Q: What does DFT (r2SCAN) give for La2ScGa2 (#12)?
A: The g(EF) is 0.66 per eV per atom.

Q: What does DFT (r2SCAN) give for SrRh2B2 (#70)?
A: The g(EF) is 0.18 per eV per atom.

Task: estimate the DFT (r2SCAN) result for Co2Si3 (#116).
Answer: g(EF) 0.50 per eV per atom

Task: estimate the r2SCAN+rVV10 result for CsK2Te2 (P21/m).
Answer: g(EF) 0.049 per eV per atom

Task: estimate the DFT (r2SCAN) result for La2Cu7Al (#115).
Answer: g(EF) 0.50 per eV per atom

Task: estimate the DFT (r2SCAN) result for Y3Ni8Cu (#160).
Answer: g(EF) 0.67 per eV per atom

Q: What does DFT (r2SCAN) give for ScMgPtAu (#216)?
A: The g(EF) is 0.45 per eV per atom.

Q: What does r2SCAN+rVV10 give for Sr2Eu2Bi2O (#139)?
A: The g(EF) is 0.066 per eV per atom.